First-principles data

Crystal, Space group, Functional, Result
rhombohedral K4ThPu3Se8, "R-3m, no. 166", r²SCAN+rVV10, spin polarisation of current 100 %
monoclinic Ca2PtRhO6, "C2/m, no. 12", r2SCAN, "sizes of spin moments (with spin-orbit coupling, Rh) 0.47 μB"
hexagonal LaYSc6, "P-6m2, no. 187", r2SCAN, width of hyperbolic range 0.00 eV; mean interband ε2 from 800 to 2500 nm 32
orthorhombic LaFeRu, "Imma, no. 74", r2SCAN, calculated band gap 0.0 eV